First-principles data

Na2ScAsSe2S2 (P2/m) by DFT-LDA → direction-averaged hole mass m_h (harmonic mean) 0.366 m_0
HgN₆ (P2₁/c, monoclinic), -1.5% (100) biaxial strain by rev-vdW-DF2 → direction-averaged hole mass m_h (harmonic mean) 2.357 m_0, strain-induced change in total energy 0.454 meV atom⁻¹, ⟨σ_∥⟩ (tension positive) -0.173 GPa
GeSiCSn (I2₁2₁2₁, orthorhombic), under uniaxial strain of -1% in the [010] direction by GGA-PBEsol (remark: doubtful: the gap is so narrow that the bands may be inverted) → direction-averaged hole mass m_h (harmonic mean) 0.204 m_0
Mg₂Cd₂SSe₂Te (Amm2, orthorhombic) by vdW-DF-C09 → direction-averaged hole mass m_h (harmonic mean) 0.357 m_0
C₁₃H₆F₃I₂N (P2₁2₁2₁, orthorhombic), at p = 6 GPa by r2SCAN+D3(BJ) (remark: doubtful: the cell isn't fully relaxed) → direction-averaged hole mass m_h (harmonic mean) 1.179 m_0
WMo₃S₆Se₂ (Imm2, orthorhombic), +3.6% shear, axes [001] and [100] by r2SCAN+D3(BJ) → direction-averaged hole mass m_h (harmonic mean) 0.758 m_0, strain-induced change in total energy 6.377 meV atom⁻¹, shear stress 3.057 GPa
Ge₃Cl₂Br₄ (P3̄m1, trigonal), +1.2% (0001) biaxial strain by r2SCAN+rVV10 (remark: doubtful) → direction-averaged hole mass m_h (harmonic mean) 1.148 m_0
ordered Mg₀.₄Hg₀.₆Te (I4̄m2, tetragonal), -0.8% (001) biaxial strain by r2SCAN meta-GGA → direction-averaged hole mass m_h (harmonic mean) 0.174 m_0, strain-induced change in total energy 0.547 meV atom⁻¹, ⟨σ_∥⟩ (tension positive) -0.313 GPa
ordered Mg₀.₅Hg₀.₅Te (Amm2, orthorhombic) by r2SCAN meta-GGA → direction-averaged hole mass m_h (harmonic mean) 0.194 m_0, energy relative to the ordered I4̄2d structure -2.518 meV atom⁻¹
PbCdSTe (R3m, rhombohedral) by DFT-LDA → direction-averaged hole mass m_h (harmonic mean) 0.323 m_0
Ga₂Si₂O₇ (C2/m, monoclinic), under uniaxial strain of -3.6% in the [001] direction by TASK → direction-averaged hole mass m_h (harmonic mean) 1.686 m_0
C₃I₃N₃ (R3̄c, rhombohedral) by DFT-LDA (remark: doubtful) → direction-averaged hole mass m_h (harmonic mean) 1.117 m_0
As₄Se₂S₃ (C2/c, monoclinic), -3.6% [100] uniaxial strain, lateral dimensions fixed by rev-vdW-DF2 → direction-averaged hole mass m_h (harmonic mean) 0.273 m_0, median photon energy hν for optical transitions 2.940 eV, strain-induced change in total energy 7.775 meV atom⁻¹, tension-positive uniaxial stress -2.852 GPa
ordered Ga₀.₆₂₅Al₀.₃₇₅As (R3m, rhombohedral), under uniaxial strain of -0.5% in the [112̄0] direction by GGA-PBEsol → direction-averaged hole mass m_h (harmonic mean) 0.136 m_0, strain-induced change in total energy 0.220 meV atom⁻¹, tension-positive uniaxial stress -0.555 GPa
C6H10ClNPbS2 (P-1) by r2SCAN+D3(BJ) (remark: doubtful) → direction-averaged hole mass m_h (harmonic mean) 2.434 m_0
C₅H₄O₃ (P2₁/c, monoclinic), at p = 2 GPa by rVV10 (remark: doubtful) → direction-averaged hole mass m_h (harmonic mean) 6.938 m_0
Ag2MgSnS4 (Ama2) by GGA-PBEsol (remark: doubtful: the gap is so narrow that the bands may be inverted) → direction-averaged hole mass m_h (harmonic mean) 0.247 m_0
BaAu₂SiS₃Se (C2, monoclinic), ordering with C2 symmetry, 50% of pairs unlike by GGA-PBEsol → direction-averaged hole mass m_h (harmonic mean) 0.366 m_0, energy per atom referenced to the P1-ordered phase with 50% unlike pairs -0.800 meV atom⁻¹
Ca₂AuO₂Cl (R3̄m, rhombohedral) by DFT-LDA (remark: doubtful) → direction-averaged hole mass m_h (harmonic mean) 6.532 m_0
CuGaSiSe₄ (Aem2, orthorhombic) by r2SCAN meta-GGA (remark: doubtful) → direction-averaged hole mass m_h (harmonic mean) 0.824 m_0
GeO2 (I4/m) by optPBE-vdW (remark: doubtful) → direction-averaged hole mass m_h (harmonic mean) 6.003 m_0
yttrium(III) fluoride (P6₃/mmc, hexagonal) by DFT-LDA → direction-averaged hole mass m_h (harmonic mean) 2.284 m_0
AgSeO₃ (P2₁/m, monoclinic) by HSE06 hybrid DFT (remark: doubtful) → direction-averaged hole mass m_h (harmonic mean) 2.393 m_0
rhodochrosite (MnCO3) (R-3c), +2% uniaxial strain along [0001] by DFT-LDA (remark: doubtful) → direction-averaged hole mass m_h (harmonic mean) 3.040 m_0
MgHgCdTe3 (P3m1) by r2SCAN meta-GGA → direction-averaged hole mass m_h (harmonic mean) 0.204 m_0
Yb₄P₂O (I4/mmm, tetragonal) by r2SCAN meta-GGA (remark: 4f levels left out) → direction-averaged hole mass m_h (harmonic mean) 0.522 m_0, median photon energy hν for optical transitions 4.700 eV
C₂₀H₁₀Br₈O₄ (P1̄, triclinic) by DFT-LDA → direction-averaged hole mass m_h (harmonic mean) 2.009 m_0
α-cristobalite silicon(IV) oxide (P4₁2₁2, tetragonal), +2.25% shear, axes [001] and [100] by r2SCAN meta-GGA → direction-averaged hole mass m_h (harmonic mean) 1.873 m_0, strain-induced change in total energy 1.727 meV atom⁻¹, shear stress 1.698 GPa
Tl₂PdF₃Br (Amm2, orthorhombic) by GGA-PBEsol → direction-averaged hole mass m_h (harmonic mean) 0.900 m_0, Voigt–Reuss–Hill shear modulus 8.30 GPa, E_VRH 22.18 GPa, Poisson's ratio (Hill) 0.337, longitudinal wave velocity of the polycrystalline aggregate 2.171 km s⁻¹
HfZrMo₄O₁₆ (C2, monoclinic), +1% (001) biaxial strain by AM05 (remark: doubtful) → direction-averaged hole mass m_h (harmonic mean) 2.082 m_0
Mg₂GeSiN₄ (I4̄2m, tetragonal) by GGA-PBEsol → direction-averaged hole mass m_h (harmonic mean) 1.393 m_0
Cs₂TaOI₅ (I4mm, tetragonal) by r2SCAN meta-GGA → direction-averaged hole mass m_h (harmonic mean) 0.884 m_0